DFT results

| crystal | system | functional | Ir 6s contribution to the orbital from which the electron is removed in vertical ionisation [%] | Ir 5d contribution to the orbital from which the electron is removed in vertical ionisation [%] | rms radius of the orbital vacated by ionization without geometry relaxation [Å] |
|---|---|---|---|---|---|
| gaseous Ir(PMe3) | name: (trimethylphosphine)iridium | ωB97M-V//ωB97X-D3(BJ) | 50 | 44 | 1.6 |